DFT results

cubic ordered In$_{0.25}$Al$_{0.75}$P (P$\bar{4}$3m, No. 215), Ru$_{\mathrm{In}}$ center, alloy with an ordered atomic arrangement
functional: r²SCAN
nearest-neighbor Ru-P distance (charge state +1): 2.30 Å
magnitude of the Ru displacement from its lattice site for defect charge +1: 0.01 Å
nearest-neighbor Ru-P distance (charge state 0): 2.31 Å
magnitude of the Ru displacement from its lattice site for defect charge 0: 0.08 Å
nearest-neighbor Ru-P distance (charge state -1): 2.34 Å
magnitude of the Ru displacement from its lattice site for defect charge -1: 0.00 Å